V3MoCr2 [P4/mmm]
functional: DFT-r2SCAN
largest spin moment within a sphere: 1.68 μB

Ta6CrRh [I4/mmm]
functional: DFT-r2SCAN
states at Fermi level with spin-orbit coupling: 0.59 per eV per atom
cohesive energy with spin-orbit coupling: 6.86 eV/atom

CaO3 [Aea2]
functional: DFT-r2SCAN
bulk over shear modulus: 2.80
longitudinal sound speed: 6.28 km/s
transverse sound speed: 3.09 km/s
mean sound speed: 3.47 km/s
Debye temperature: 451 K
minimum lattice thermal conductivity: 1.3 W/(m K)

BaMgZn2Ga [Imm2]
functional: DFT-r2SCAN
permittivity at 633 nm (ε1): -1.3
permittivity at 633 nm (ε2): 17

LaNbIr$_2$Al [I$\bar{4}$m2, no. 119]
functional: DFT-r2SCAN
states at Fermi level with spin-orbit coupling: 1.09 per eV per atom
cohesive energy with spin-orbit coupling: 6.13 eV/atom

BaAu$_3$Sn$_4$ [P4/mmm, no. 123]
functional: DFT-r2SCAN
bulk modulus: 69 GPa

Y$_3$NiCu$_3$ [C2/m, no. 12]
functional: DFT-r2SCAN
nearest neighbours (Ni–Cu): 2.38 Å
nearest neighbours (Cu–Cu): 2.50 Å
nearest neighbours (Y–Ni): 2.81 Å
nearest neighbours (Y–Cu): 2.86 Å

calcium silicon nitride [Cmce, no. 64]
functional: DFT-r2SCAN
mean Bader basin volume (Ca): 12.7 Å³
mean Bader basin volume (Si): 3.3 Å³
mean Bader basin volume (N): 17.1 Å³

Ca$_2$MgPt$_2$Sn$_3$ [Cm, no. 8]
functional: DFT-r2SCAN
states at Fermi level with spin-orbit coupling: 0.37 per eV per atom

MgRuCuGa [F$\bar{4}$3m, no. 216]
functional: DFT-r2SCAN
plasma frequency: 5.79 eV
rms Fermi velocity: 6.69 ×10⁵ m/s
resistivity times mean free path: 10.4 ×10⁻¹⁶ Ω m²

Ce$_2$Rh$_6$H [Fm$\bar{3}$m, no. 225]
functional: DFT-r2SCAN
permittivity at 633 nm (ε1): -9.2
permittivity at 633 nm (ε2): 19

Eu$_4$B$_4$O$_{11}$F$_2$ [C2/c, no. 15]
functional: DFT-r2SCAN
magnetisation: 1.27 T